Na2InGaSe4 (space group I-4), (100) surface, 13.4 Å film / r2SCAN / E_vac − E_CBM: 4.10 eV
Zr3N4(11-20) surface (space group R-3m), 3.4 Å thin film / HISS / E_vac − E_CBM: 2.39 eV
Al2SiS (space group I-42d), (110) surface, 15.7 Å film / PBEsol / E_vac − E_CBM: 4.56 eV
Zn2Cd3S3Te2(010) surface (space group Cm), 8.3 Å thin film / PBEsol / E_vac − E_CBM: 3.92 eV